At the r²SCAN level, LiNbO3-type TiMgO3 in R3c shows a highest acoustic velocity v_max over all propagation directions of 9.35 km/s.